Computed values

formula & symmetry & case & method & net magnetization [Bohr magnetons per atom] \\
\hline
(100)-oriented CoPd5 surface & Cmmm & 3.8 Å slab & r²SCAN & 0.61 \\